Simulation summary

NbPd2 in Immm; TASK (remark: not checked against measurements); G/A (ballistic) across (111) 0.991 ×10¹⁵ S/m²; mean ballistic G/A, averaged over all planes 0.873 ×10¹⁵ S/m²
orthorhombic CaPdCd in Pnma, no. 62, r2SCAN structure, axes b < a < c; DFT (PBEsol); G/A (ballistic) across (001) 0.467 ×10¹⁵ S/m²; G/A (ballistic) across (100) 0.442 ×10¹⁵ S/m²; G/A (ballistic) across (010) 0.468 ×10¹⁵ S/m²; G/A (ballistic) across (110) 0.503 ×10¹⁵ S/m²; G/A (ballistic) across (101) 0.448 ×10¹⁵ S/m²; G/A (ballistic) across (011) 0.488 ×10¹⁵ S/m²